DFT results

Formula, Case, Theory, Remark, ¹⁴N nuclear quadrupole coupling constant [MHz], Spin-up minus spin-down electron count in the atom's Voronoi cell [electrons]
β-trisilicon tetranitride, "C incorporated on the N sublattice next to a H interstitial, charge -1, spin 1/2, on the N site with 3 Si at a mean 1.74 Å, about Cs symmetry, nucleus: N with 3 Si at 1.71 to 1.74 Å, 1.74 Å from the atom with the most spin, mean of 2 alike, the higher in isotropic coupling's size of 2 such", r2SCAN on HSE06 geometries, this charge is never the stable one, -2.04, 0.065